Computed values

compound	symmetry	case	functional	remark	result
RbMgMnCl6	C2	(100) surface, 13.0 Å film	HSEsol	-	calculated bandgap 1.90 eV
RhCo8(100) surface	I4/mmm	3.7 Å thick	PBEsol	-	mean distance to the closest neighbouring atom 2.328 Å; slab thickness d between the centres of the outermost atoms 2.291 Å; closest atom–atom distance 2.246 Å
K2TiFeO6	P4mm	neutral oxygen vacancy (V_O) (next to 1 Ti), cell size N_atoms = 40	PBEsol	-	N(E) within ~0.4 eV of E_F 0.266 states/eV per atom; spin polarization ratio near the Fermi energy 9.93 %; total magnetization of the cell 12.15 Bohr magnetons; maximum site-projected spin moment 2.899 Bohr magnetons
HfScNi2Al10	I4/mmm	-	r2SCAN	-	volumetric mass density 4.543 g/cm^3; mean distance to the closest neighbouring atom 2.559 Å; unit-cell edge length a 5.800 Å; c-axis length 13.27 Å; average distance d_avg from Hf to the 12 nearest atoms 2.879 Å; average distance d_avg from Sc to the 12 nearest atoms 2.873 Å
Pb6STe5	P-3m1	-	PBEsol	-	frequency of the lowest Γ-point optical mode (negative values denote imaginary frequencies) 25.85 1/cm
Ba3Cu2Fe2O5Se2	Fmmm	-	HSE06	not the ground state	N(E) within ~0.4 eV of E_F 0.044 states/eV per atom; spin polarization ratio near the Fermi energy -76.94 %; maximum site-projected spin moment 4.060 Bohr magnetons
ZrTa2Pt2Se10	P3m1	neutral copper interstitial defect (Cu_i), cell size N_atoms = 45	rev-vdW-DF2	-	N(E) within ~0.4 eV of E_F 0.276 states/eV per atom
chalcopyrite magnesium germanium arsenide	-	niobium-for-magnesium substitution (Nb_Mg), sublattice concentration 1/10	BLYP	-	total magnetization of the cell 1.023 Bohr magnetons; maximum site-projected spin moment 0.643 Bohr magnetons
MgLa2Ni4Ge3	P-4m2	neutral Ni-on-La antisite, 30-atom cell	PBEsol	-	N(E) within ~0.4 eV of E_F 0.694 states/eV per atom
SrTiIr	P4/nmm	-	PBEsol+DMFT	-	largest long-lived d-shell local moment in the paramagnetic state 0.170 Bohr magnetons; max. d-shell μ_inst 1.597 Bohr magnetons; ratio of the quasiparticle effective mass to the band mass 1.107
Pd5Al2	P-1	-	r2SCAN	-	N(E) within ~0.4 eV of E_F 0.367 states/eV per atom
β-calcium nitride	-	-	MACE-MPA-0+D3(BJ) (machine-learned potential)	-	volume per atom 17.6 Å^3/atom
In2GeSTe2	P3m1	-	HSE06	doubtful: it includes the strain energy of another functional's geometry	heat of formation -0.21 eV per atom
Sr4ZnIn	-	thin film exposing the (110) face, ~8 Å thick, outermost In replaced by Ga	PBEsol	-	mean distance to the closest neighbouring atom 3.294 Å; height difference Δz between the highest and lowest atoms 5.680 Å; nearest-neighbour distance from a substitution site to the rest of the slab 3.251 Å
Tl2HgSnTe4(100) surface	I-42m	8.4 Å thick	r2SCAN	-	calculated smallest direct gap 1.424 eV
SrScAgTe3(100) surface	P21/m	16.2 Å thick	MS2	-	calculated smallest direct gap 0.815 eV